## Co₂MgTa [No. 123], +0.8% isotropic strain within the (001) plane
PBEsol results
lowest optical phonon at the zone centre (negative if imaginary): 142.8 cm⁻¹

## SSeSi [No. 46]
HSE06+D3 results
lowest optical phonon at the zone centre (negative if imaginary): 51.42 cm⁻¹

## PdSr₂ [No. 140]
PBEsol results
lowest optical phonon at the zone centre (negative if imaginary): -32.58 cm⁻¹

## BaCl₆MgTl₂ [No. 148]
PBEsol results
lowest optical phonon at the zone centre (negative if imaginary): 39.70 cm⁻¹
mean electronic relative permittivity: 3.381
long-wavelength refractive index (mean over directions): 1.839
birefringence (extraordinary less ordinary index): -0.058

## IrO₅W [No. 38]
MACE-MPA-0 (machine-learned potential) results
lowest optical phonon at the zone centre (negative if imaginary): 68.15 cm⁻¹

## Cu₂GaInS₄ [No. 121]
r2SCAN results
lowest optical phonon at the zone centre (negative if imaginary): 72.72 cm⁻¹
mean lattice thermal conductivity at 300 K: 8.559 W/(m K)
lattice thermal conductivity across the c axis at 300 K: 8.912 W/(m K)
lattice thermal conductivity along the c axis at 300 K: 7.854 W/(m K)
mean lattice thermal conductivity at 300 K with a single isotope of each element: 8.604 W/(m K)

## BrHN₂Sr₄ [No. 166]
optB88-vdW results
lowest optical phonon at the zone centre (negative if imaginary): 41.56 cm⁻¹

## Hg2Pd3 [C2/m]
PBEsol results
lowest optical phonon at the zone centre (negative if imaginary): 88.72 cm⁻¹

## ordered Si₀.₅Ge₀.₅ [No. 44], -0.8% isotropic strain within the (001) plane
PBEsol results
lowest optical phonon at the zone centre (negative if imaginary): 93.24 cm⁻¹

## InO₈Sc₃Zn₂ [No. 166]
PBEsol results
lowest optical phonon at the zone centre (negative if imaginary): 90.66 cm⁻¹
mean electronic relative permittivity: 4.540
long-wavelength refractive index (mean over directions): 2.131
birefringence (extraordinary less ordinary index): -0.010

## cubic O₃Re, 3 GPa
SOGGA results
lowest optical phonon at the zone centre (negative if imaginary): 365.5 cm⁻¹

## CHfNZr [No. 51]
PET-MAD-S 1.6 (machine-learned potential) results
lowest optical phonon at the zone centre (negative if imaginary): 136.2 cm⁻¹

## ordered Ge₀.₁₂₅Si₀.₈₇₅ [No. 115], +4.5% isotropic strain within the (001) plane
PBEsol results
lowest optical phonon at the zone centre (negative if imaginary): 100.4 cm⁻¹
mean lattice thermal conductivity at 300 K: 48.79 W/(m K)
lattice thermal conductivity across the c axis at 300 K: 58.08 W/(m K)
lattice thermal conductivity along the c axis at 300 K: 30.20 W/(m K)
mean lattice thermal conductivity at 300 K with a single isotope of each element: 53.13 W/(m K)

## Al₂AsIn₂P₃ [No. 160]
PBEsol results
lowest optical phonon at the zone centre (negative if imaginary): 39.12 cm⁻¹

## ordered PbSe₀.₂₅Te₀.₇₅ [No. 123]
SevenNet-0 (machine-learned potential) results
lowest optical phonon at the zone centre (negative if imaginary): -26.93 cm⁻¹

## AuKO₂ [No. 63]
PBEsol results
lowest optical phonon at the zone centre (negative if imaginary): 84.00 cm⁻¹
mean lattice thermal conductivity at 300 K: 4.490 W/(m K)
mean lattice thermal conductivity at 300 K with a single isotope of each element: 4.501 W/(m K)

## CuMoPt₂ [No. 47]
EAM (force field) results
lowest optical phonon at the zone centre (negative if imaginary): 71.39 cm⁻¹

## wolframite-type GaO₄Ta, ε_[100] = -0.5%, uniaxial
PBEsol results
lowest optical phonon at the zone centre (negative if imaginary): 113.3 cm⁻¹
mean electronic relative permittivity: 5.074
long-wavelength refractive index (mean over directions): 2.252

## PtNi [R-3m]
HSE06 results
lowest optical phonon at the zone centre (negative if imaginary): 135.0 cm⁻¹

## Cu2ZnGa2Se5 [Cm]
PBEsol results
lowest optical phonon at the zone centre (negative if imaginary): 47.56 cm⁻¹

## KNa2SbO4 [I-42m]
r2SCAN+D3(BJ) results
lowest optical phonon at the zone centre (negative if imaginary): 130.3 cm⁻¹
mean electronic relative permittivity: 2.716
long-wavelength refractive index (mean over directions): 1.648
birefringence (extraordinary less ordinary index): 0.012

## LaSSeY [No. 160]
PET-MAD-S 1.6 (machine-learned potential) results
lowest optical phonon at the zone centre (negative if imaginary): 109.1 cm⁻¹

## CdPtRh₂ [No. 65], same cell size and shape as PtRh₂Zn
PET-MAD-S 1.6 (machine-learned potential) results
lowest optical phonon at the zone centre (negative if imaginary): 92.05 cm⁻¹

## Cu₄P [No. 87]
HSE12 results
lowest optical phonon at the zone centre (negative if imaginary): -98.87 cm⁻¹